Computed values

| Formula | Space group | System | Theory | Remark | Result |
|---|---|---|---|---|---|
| ZnGaInO4 | P2/m, No. 10 | vacancy-Sn pair (V_Zn–Sn_Ga), Ga/Zn order: rows, net charge: 0, spin: 1/2, symmetry: ~C1 | DD-PBE0 on HSE06 geometries | this charge is never the stable one | net unpaired spin on all gallium atoms combined 0.00 electrons; net unpaired spin on all indium atoms combined -0.02 electrons; net unpaired spin on all oxygen atoms combined 1.02 electrons; net unpaired spin on all tin atoms combined 0.00 electrons; net unpaired spin on all zinc atoms combined 0.00 electrons |
| COOH adsorbed on Ir(111) | - | - | rev-vdW-DF2 | - | nearest-neighbour O_ads–Ir_surf distance 2.15 Å; nearest-neighbour C_ads–Ir_surf distance 1.99 Å; max. O-C bond length (adsorbate) 1.33 Å; O–H bond length in the adsorbate 0.98 Å |
| 2-atom iridium cluster on an unsupported MoS2 monolayer with one out of 16 upper-layer S atoms missing | - | unreacted on the surface | HSE06+D3(BJ)//r²SCAN+rVV10 | the same calculation in r2SCAN+rVV10 missed its lab check; only one of the forms has an atom in the vacancy | energy of the heaped or upright form less the flat-lying form 3.30 eV |
| an adlayer of SiH on Ni(111) | - | 0.85 nm² cell | optB88-vdW//rev-vdW-DF2 | not checked against measurements; the surface itself rearranges | average formation energy per adsorbed species at 14.2 per square nanometre, relative to SiH4 and H2 in the gas phase -0.74 eV |
| amorphous InZnO_x (In/Zn = 2/1) | - | Zn atom (neighbours O at 1.94, 1.95, 2.02 and 2.05 Å; H at 1.85 Å; nearest metal Zn at 2.75 Å; 1.85 Å from the defect) at interstitial H (charge 0; as H on metal; nearest metals Zn at 1.8 Å, Zn at 1.9 Å, Zn at 2.4 Å, In at 2.6 Å and In at 2.9 Å) | HSE06 on r²SCAN geometries | a learned potential made the glass; the structure isn't a minimum in HSE06; the isotropic part lacks core polarization; this form is never the stable one in HSE06 | ⁶⁷Zn isotropic hyperfine parameter A_iso -53.2 MHz; smallest-magnitude principal value of the ⁶⁷Zn hyperfine tensor -44.4 MHz; intermediate-magnitude principal value of the ⁶⁷Zn hyperfine tensor -51.5 MHz; largest-magnitude principal component of the zinc-67 hyperfine interaction -63.6 MHz |
| borosilicate glass with 4 B per 15 Si and one extra In atom | - | cell average, taking the minimum-energy configuration from each cell | r²SCAN | not checked against measurements; the glass is a bond-switching model | charge-state transition level (+/0) referenced to the VBM 4.70 eV |
| F-Si(100) surface (2×1, 1 F on each dimer atom) | - | etch step (*Ge)2(*SiF)SiF + HF(g) → (*Ge)(*SiF)SiF2 + *GeH (HF breaking the Si-Ge back bond; Ge in place of two of the site's Si neighbours), 1.18 nm² surface cell | r²SCAN+rVV10 | - | change in outward dipole moment per cell from the initial surface to the transition state 0.08 e Å; Hirshfeld charge on the reacting Ge atom at the transition state -0.07 e; Hirshfeld charge on the reacting Si atom at the transition state 0.26 e; Hirshfeld charge on the reacting F atom at the transition state -0.05 e; Hirshfeld charge on the reacting H atom at the transition state 0.11 e; change in surface-normal dipole per cell with products adsorbed vs. the pre-reaction surface (outward positive) -0.03 e Å |
| orthorhombic Pca2_1 Hf0.5Zr0.5O2 with Gd and Ti on 6.25% and 3.12% of the cation sites and compensating V_O on 1.56% of the O sites | - | cell and ions relaxed to zero stress, single Zr15Hf14Gd2TiO63 SQS cell | HSE06 on r²SCAN+rVV10 geometries | not checked against measurements; 4f levels left out | calculated bandgap (counting any defect levels) 4.38 eV |
| gas-phase reaction BH2(iBu) → BH2 + iBu | - | - | ωB97M(2)//PBE0-D3(BJ) | not checked against measurements | bond dissociation enthalpy at 298 K 436.3 kJ/mol |
| elementary step CH3OH* + * → CH3O* + H* on Mo(321) | - | - | optB88-vdW//rev-vdW-DF2 | not checked against measurements | energy change of the surface reaction, each species adsorbed on its own -1.78 eV |
| [SiO2(OH)2]2- (solvent: water) | - | tetrahedral, S = 0 | B3LYP-D4/C-PCM with no outer waters | - | shortest bond length from Si to oxo 1.593 Å; longest bond length from Si to oxo 1.598 Å; Si–OH distance 1.719 Å |
| bare TiN(100) | - | surface Ti atom (bonded to 5 N, and to N of the adsorbate; 0.1 Å above the adsorbate-free surface's top heavy atom) beside the adsorbed product of the step HfCp(NMe2)3 → Hf(C5H5)(NMe2)2* + NMe2*, coverage 0.86 per nm² | PBEsol ΔSCF on r²SCAN+rVV10 geometries | its lab check passed, but had no case like this; the program warned about the relaxation's electronic state; the product may have lower forms | Ti 2p3/2 binding energy shift relative to the substrate peak 0.39 eV |
| two-atom system of uncharged Si and Ge in free space | - | zero of energy at infinitely separated atoms, lowest electronic state obtained | scalar-relativistic ωB97M-V | not checked against measurements | V(r = 1.8 Å) -0.659 eV; V(r = 2 Å) -2.363 eV |
| RhAl | Pm-3m | free-standing 0.57 nm diameter [111] nanowire, 10 atoms per repeat, as Al5Rh5 | r²SCAN | - | Fermi-level density of states D(EF) after broadening (EF lying in the energy gap) 0.364 states/(eV atom) |
| H interstitial in amorphous In-Zn-O (In:Zn = 5:1) | - | simulation cell of 174 atoms, sample ID 5 | HISS + transition-state theory with r²SCAN prefactors | a learned potential made the glass; the activation energy is too high, to judge by measurements | Ea from an Arrhenius fit of the defect diffusivity over 100–400 °C, charge state +1 1.38 eV; log10 of the pre-exponential factor of the diffusion coefficient in cm²/s, q = +1, from 100 to 400 °C -0.5 |
| amorphous SiCN:H with a hydrogen content of 39 at.% (simulation cell Si36N22C28H54) | - | reaction Si-H + H2S → Si-SH + H2 of one molecule with one Si-H bond, at one 1.5 Å bond picked for a low product, with the attacked Si bonded to 1 H, 1 N and 2 C, and the leaving H to 1 Si | rev-vdW-DF2 on r²SCAN+rVV10 geometries | not checked against measurements; the glass is a bond-switching model | energy of the molecular precursor state relative to the gas-phase molecule plus the empty glass -0.44 eV |
| lanthanum on hafnium's site in a stack of monoclinic HfO2(010) sandwiched between W(110) electrodes | - | interface 1, 2.6 Å from the electrode's outermost plane, site with 5 O neighbours, 9.4×10¹³ per cm² | HSE | one site in one model | Bader electron transfer from the defect to the electrode -0.36; net Bader charge of the La atom 1.98 e |
| amorphous InGaZnO_x (In/Ga/Zn molar ratio 2/1/2) | - | O atom (bonded to 3 In and 1 Ga; 2.80 Å from the defect) at interstitial H (charge -1; as a hydroxyl; nearest metals Ga at 2.3 Å, In at 2.4 Å, In at 2.6 Å, Zn at 2.7 Å and In at 2.9 Å) | r²SCAN | not checked against measurements; a learned potential made the glass; metals trap two of the electrons, and in HSE06 such forms are almost never as stable as charge +1; without the cell's charged background, about 0.2 eV higher per unit of positive charge; with the core hole its sign may differ | O 1s binding energy shift in the initial-state approximation, relative to the O mean in the pristine film -0.17 eV; O 1s binding energy shift without final-state effects, relative to the same atom in the absence of the defect -0.34 eV |
| wurtzite Al0.67Sc0.33N doped with 8.33% Ga on the cation sites | - | (0001) film, -1% biaxial strain, Al28Sc16Ga4N48 SQS cell, homogeneous polarization switching via the h-BN-like structure | HSE06 on r²SCAN+rVV10 geometries | - | calculated bandgap (at the transition state) 2.67 eV |
| surface reaction HfCl2_ads → HfCl_ads + Cl_ads on HfN(100), Hf/N termination | - | - | harmonic transition-state theory on RPBE//rev-vdW-DF2 | - | 200 °C forward rate constant, log10(k/s⁻¹) -0.5; 300 °C forward rate constant, log10(k/s⁻¹) 1.9; 400 °C forward rate constant, log10(k/s⁻¹) 3.5 |
| gas-phase dissociative electron attachment e⁻ + 1,3-C4H6 → CH2CHCCH2⁻ + H | - | parent molecule: 1,3-butadiene | B2GP-PLYP-D3(BJ)//ωB97X-D3(BJ) | not checked against measurements | 0 K thermochemical limit for the reaction 3.52 eV |
| substitutional F at the W site 3.1 Å below the Si-terminated (112) surface of tetragonal WSi2 | - | F displaced from the lattice site after relaxation | BEEF-vdW on rescaled rev-vdW-DF2 geometries | the same calculation in rev-vdW-DF2 missed its lab check on pure metals | energy to replace one tungsten atom with fluorine, referred to gaseous HF less half a molecule of H2 and to solid tungsten 3.27 eV; energy change on moving the impurity to this site from an equivalent site 5.1 Å below the surface -0.71 eV |
| Al | Fm-3m | V on Al's site at the intrinsic stacking fault on (111) | r²SCAN | - | magnetic moment of V at the site nearest the fault plane 1.60 Bohr magnetons; local magnetic moment on V in the bulk-like region away from the fault 1.63 Bohr magnetons |
| hydroxylated m-ZrO2(-111) with 4.5 bridging OH/nm² | - | H2 adsorbed on a full inhibitor layer of (dimethylamino)trimethylsilane (bound by SiMe3(NMe2) + H* → SiC3H9* + C2H7N; 3.0 per nm²), at a gas pressure of 10 Pa, in a 1.33 nm² simulation cell | transition-state theory on r²SCAN+rVV10 | this method missed its lab check on layers' densities and losses | log10 of the equilibrium fractional coverage by the intact molecule at 250 °C, ignoring reactions -6.2 |